Computed values

crystal & system & functional & remark & result \\
\hline
bare W(110) & one impact of a neutral 25 eV Kr atom, incident along the normal, aimed at a point 0.1 Å from the highest W atom, on a line that passes 0.10 Å from W at the top and 1.48 Å from W 2.1 Å below the top, slab at 0 K, at the moment of the greatest force on the projectile & RPBE on r2SCAN geometries & not checked against measurements; one trajectory, not a mean & PE vs. resting slab + distant projectile 19.31 eV \\
WOF$_{4}$(ads) → WOF$_{3}$(ads) + F(ads) on WSi$_{2}$(112) (tetragonal, Si termination, W precoverage 18.5 nm⁻²) & in-plane cell area 1.24 nm² & r2SCAN+rVV10//rev-vdW-DF2 & the same calculation in rev-vdW-DF2 missed its lab check on clean surfaces' barriers; the layer is metastable; only an estimate, as no saddle converged; it binds differently on the clean surface; the clean surface's value is doubtful & transition-state destabilisation relative to the clean surface, both energies referenced to the gas (positive = less stable) -5.50 eV \\